First-principles data

Within HSE, trigonal MnMg2I6 (P-31m, no. 162) is found to have a total magnetic moment per atom of 0.56 μB per atom.
Within PBEsol+SOC, the (110) surface of CrFeSb4 (P2/m) (5.5 Å film) is found to have a total magnetic moment per atom of 0.41 μB per atom.
Within HSE, cubic CrLaCl6 (Fm-3m, no. 225) is found to have a total magnetic moment per atom of 0.38 μB per atom.
Within r²SCAN, Co2PtNi2 (C2/m) is found to have a total magnetic moment per atom of 1.12 μB per atom.
Within GGA-PBEsol, hexagonal Bi2FeTi3Sc3 (P-62m, no. 189) is found to have a total magnetic moment per atom of 0.24 μB per atom.
Within optB88-vdW, CoTi2Se4 (C2/m) is found to have a total magnetic moment per atom of 0.06 μB per atom.
triclinic NiPd2 (P-1, no. 2) was studied in HSE, where its total magnetic moment per atom equals 0.58 μB per atom.
monoclinic Sn3Cr2Si (C2, no. 5) was studied in TASK (remark: not the ground state), where its total magnetic moment per atom equals 1.11 μB per atom.
A two-dimensional (2D) nanosheet of monoclinic Sn2MoHfSe8 (C2/m, no. 12) (2 layers thick) was studied in HSE12s (remark: not the ground state), where its total magnetic moment per atom equals 0.16 μB per atom.
Within GGA-PBEsol, the (110) surface of MnCoO4 (Imma) (6.0 Å film) (remark: doubtful) is found to have a total magnetic moment per atom of 0.11 μB per atom.
Within r2SCAN+rVV10, an orthorhombic Zn8Pt2Mn(010) slab (Immm, no. 71) (7.0 Å thick film) (remark: not the ground state) is found to have a total magnetic moment per atom of 0.38 μB per atom.
orthorhombic V2CaO5 (Cmcm, no. 63) was studied in HSE, where its total magnetic moment per atom equals 0.25 μB per atom.